Computed values

## ZrO2(-111) (monoclinic, hydroxylated, bridging OH at 4.5 nm⁻²), surface Zr atom (bonded to 6 O, and to F of the adsorbate; 1.6 Å below the adsorbate-free surface's top heavy atom) beside intact adsorbed octafluorocyclobutane, θ = 0.75 nm⁻²
r2SCAN+rVV10 results
minimum Zr–O bond length: 1.98 Å
distance from Zr to its farthest bonded O neighbor: 2.32 Å
surface–adsorbate Zr–F bond length: 2.64 Å